{"compound": "tantalum metal", "space_group": "#229", "system": "iron diffusion via vacancies, on Ta's site, paired with a vacancy of Ta", "method": "PBEsol on r2SCAN geometries", "magnetic moment of the iron atom in the minimum-energy configuration [μ_B]": 0}